Computed values

PBEsol + spin-orbit coupling + Landauer transport predicts that the bcc Mo(110) / Hf-terminated CuAl2-type Hf2Si(110) junction (bottom → top, 10:3 surface cells, ε_max = 1%, close-packed rows ∥) (remark: the same calculation in r2SCAN missed its lab check on sharp joins of pure metals; an idealized interface; a lower structure may exist) has a RA product of 4.34 fΩ m², a mean probability of electron backscattering into the lower Mo for incidence from that side of 86.7 %, a mean backscattering probability for electrons from the upper Hf2Si of 47.0 % and a Landauer G/A of 0.1539 ×10¹⁵ S/m². scalar-relativistic LDA predicts that a pair of neutral H and Os atoms in vacuum (lowest electronic state found, head-on collision, vs. center-of-mass energy) (remark: not checked against measurements) has a closest-approach distance at 300 eV of 0.3717 Å, a closest-approach distance at 1000 eV of 0.2237 Å and a closest-approach distance at 3000 eV of 0.130 Å.